Simulation summary

r2SCAN with HSE06 band edges run on Ta3N5 (Cmcm), Ru on Ta's site, on the 8f site with 6 N neighbours at a mean 2.09 Å (remark: a further charge may be stable) finished: most positive stable charge = 3 e